Simulation summary

[PBEsol+DMFT] ZrMn₂O₆ (space group P3̄1m) (remark: not the ground state): largest persistent d-electron local moment in the paramagnet = 2.922 μ_B, maximum equal-time d-shell moment = 3.124 μ_B
[PBEsol+DMFT] AgZnVS₄ (space group I4̄): largest persistent d-electron local moment in the paramagnet = 0.032 μ_B, maximum equal-time d-shell moment = 1.717 μ_B